Calculated properties

Within optB88-vdW on rev-vdW-DF2 geometries, an ordered monolayer of the alkyne C6H10 (R-C≡CH → RCC* + ½ H2, R = butyl) on pristine Cu(100) (5.26 × 10¹⁴ molecules/cm², 2 per cell) (remark: not checked against measurements; noisy by about 0.05 eV) is found to have a work function of the uncoated surface of 4.83 eV.

An ordered monolayer of the carboxylic acid C9H18O2 (R-COOH → RCOO* + ½ H2, R = octyl) on pristine Ta(110) (5.21 × 10¹⁴ molecules/cm², 2 per cell) was studied in optB88-vdW on rev-vdW-DF2 geometries (remark: not checked against measurements; noisy by about 0.05 eV), where its work function of the uncoated surface equals 4.99 eV.